DFT results

Zn₃PI₃ (space group Pm, No. 6), -3.6% uniaxial strain along [100]
functional: DFT-r2SCAN
volume per atom: 29 Å³/atom

Ca₂Ni₃As (space group R3̄m, No. 166), on the lattice of Ca2Rh3As
functional: DFT-PBEsol
lowest ω_opt(Γ) (< 0 if imaginary): 59.96 cm-1

Pb2Sb2O4BrCl (space group Amm2)
functional: DFT-PBEsol
static relative permittivity: 27

SnZnSe₂ (space group P6₃mc, No. 186)
functional: rVV10
bulk modulus K: 36 GPa